r2SCAN run on (010) InAlBP3 surface [Imm2], 3.7-Å-thick slab finished: electron affinity (EA) = 3.85 eV
PBEsol run on Mo5Ge3C [P63/mcm], neutral C vacancy, 36-atom cell, from the pure elements finished: formation energy = 0.64 eV
r2SCAN run on RhPt5In2 [Pbam], neutral vacancy on the Pt sublattice (site 3 of 3), supercell size: 32 atoms finished: average DOS within approximately ±0.4 eV of the Fermi level = 0.744 states/eV per atom
r2SCAN run on Pd8InGa2 [Immm], Zn-on-Pd substitution (next to 2 Ga, 2 In and 7 Pd), 1 of 24 replaced finished: ΔE_sub = -0.35 eV
r²SCAN+SOC run on TiTaNbRu3 [P4mm] (remark: doubtful: it includes the strain energy of another functional's geometry) finished: formation enthalpy = -0.50 eV/atom
HSE06 run on (100) HfAg3 surface [P4/nmm], 4.8-Å-thick slab finished: work function = 3.78 eV
PBEsol run on Ni5Co3Cu3 [Cm] finished: average DOS within approximately ±0.4 eV of the Fermi level = 1.169 states/eV per atom, spin polarisation near the Fermi level = -64.87 %, largest on-site spin moment = 1.699 μB, ΔH_mix relative to Ni5Cu6 (C2/m) and Ni5Co6 (C2/m) = 58.66 meV/atom
BEEF-vdW run on MgV2O4 [I41/amd], Ca-on-Mg substitution, 1 of 4 replaced (remark: not the ground state) finished: average DOS within approximately ±0.4 eV of the Fermi level = 0.564 states/eV per atom, spin polarisation near the Fermi level = 94.13 %, net spin magnetisation per cell = 16 μB, largest on-site spin moment = 1.867 μB